According to PET-MAD-S 1.6 (machine-learned potential), Bi1 Cu1 [#194] (remark: without LO-TO splitting) has a highest Γ-point phonon frequency of 180 cm^-1.